Calculated properties

Task: estimate the PBEsol0 result for ordered Si0.25Ge0.75O2 (No. 156) (remark: doubtful: it includes the strain energy of another functional's geometry).
Answer: mixing enthalpy with respect to P63/mmc SiO2 and P63/mmc GeO2 8.937 meV atom⁻¹

Q: What does PBE give for Si3GeO8 (P3m1) (remark: doubtful: the cell and its end members may not have kept one structure)?
A: The mixing enthalpy with respect to P63/mmc SiO2 and P63/mmc GeO2 is 12.14 meV atom⁻¹.